With r²SCAN, we obtain for Zn2Ga4Al3 (P3m1) a 3d orbital population per Zn atom (occupied states) of 10, an occupied Zn 3d band centre relative to E<sub>F</sub> of -7.77 eV, a 4s orbital population per Ga atom (occupied states) of 1.2, an occupied Ga 4s band centre relative to E<sub>F</sub> of -5.40 eV, a 4p orbital population per Ga atom (occupied states) of 2.0 and an occupied Ga 4p band centre relative to E<sub>F</sub> of -4.50 eV.

Calculations on La<sub>4</sub>PtCu<sub>3</sub> (No. 25) with r²SCAN yield a 3d orbital population per Cu atom (occupied states) of 9.7 and an occupied Cu 3d band centre relative to E<sub>F</sub> of -3.19 eV.

Calculations on BaCo<sub>2</sub>In<sub>9</sub> (No. 191) with r²SCAN yield a 5p orbital population per In atom (occupied states) of 2.1 and an occupied In 5p band centre relative to E<sub>F</sub> of -3.44 eV.

With r²SCAN, we obtain for Ti<sub>4</sub>ZnGaC<sub>2</sub> (No. 187) a 3d orbital population per Ti atom (occupied states) of 2.8, an occupied Ti 3d band centre relative to E<sub>F</sub> of -2.15 eV, a 3d orbital population per Zn atom (occupied states) of 10, an occupied Zn 3d band centre relative to E<sub>F</sub> of -6.80 eV, a 4s orbital population per Ga atom (occupied states) of 1.2 and an occupied Ga 4s band centre relative to E<sub>F</sub> of -5.81 eV.